{"compound": "MgCdZn₂S₄", "space_group": "P3m1, #156", "system": "-0.5% (0001) biaxial strain", "method": "DFT-LDA", "computed band gap [eV]": 1.6}
{"compound": "Cd₄S₃Te", "space_group": "P3m1, #156", "method": "MACE-MPA-0 (machine-learned potential)", "remark": "without LO-TO splitting", "highest zone-center phonon frequency [cm-1]": 267}